[r2SCAN meta-GGA] monoclinic Ga2AuCa2 in No. 12: calculated VBM–CBM gap = 0.00 eV
[HSE06 hybrid DFT] trigonal Mn2Tl3NaCl8 in No. 164: calculated VBM–CBM gap = 4.78 eV